[r2SCAN meta-GGA] alpha-BaZn2As2 (Pnma), (001) surface (remark: on (001), with the saddle 0.62 eV below the gas): r2SCAN H2O(g) dissociative chemisorption barrier = 0.00 eV
[r2SCAN+D4] As3TeSe2 (P-3m1, trigonal): shear modulus = 23 GPa, elastic modulus (E) = 58 GPa
[r2SCAN+rVV10] AuYTe2 (P3m1, trigonal): ρ = 7.40 g/cm3, formation energy with respect to competing phases = 120 meV/atom, atomisation energy per atom = 4.24 eV atom⁻¹
[r2SCAN meta-GGA] Ir2B3 (P63/mmc, hexagonal): ρ = 13.63 g/cm3, formation energy with respect to competing phases = 64 meV/atom, atomisation energy per atom = 6.71 eV atom⁻¹, DOS(EF) = 0.21 per eV per atom
[r2SCAN meta-GGA] (11-3) Ni3HfSi2 surface (C2/m, monoclinic): H2O adsorption energy ΔE_ads in the molecular state from r2SCAN = -1.15 eV
[r2SCAN meta-GGA] (100) Pd2K surface (Fd-3m, cubic): surface energy γ = 0.84 J/m^2
[HSE06 hybrid DFT] Na2Cu5Si4O14 (P-1): calculated E_gap = 4.04 eV
[r2SCAN meta-GGA] CuSm2RbSe4 (Cmcm, orthorhombic): bulk elastic modulus = 47 GPa
[r2SCAN meta-GGA] Ti16Si31P (C2, monoclinic): shear modulus = 124 GPa, elastic modulus (E) = 291 GPa
[r2SCAN meta-GGA] ZrNb2C2 (Immm), (011) surface: surface energy γ = 2.54 J/m^2
[r2SCAN meta-GGA] (010) Ge5Te6 surface (C2/m, monoclinic): surface energy γ = 0.15 J/m^2
[the study of a molecule's splitting in DFT (r2SCAN, on a path from the gas that only a learned potential relaxed)] (001) La4Sb2Te surface (I-42d, tetragonal) (remark: on the second side of (001)): r2SCAN H2(g) dissociative chemisorption barrier = 0 eV